Calculated properties

DFT (PBEsol) predicts that intragranular diffusion of Ag in bulk Ru (remark: the same calculation in r2SCAN missed its lab check) has an energy of substitutional Ag above the most favourable Ag configuration there of 0.00 eV and a relative stability of the Ag_Ru–V_Ru pair (energy above the most stable Ag state there) of 2.66 eV.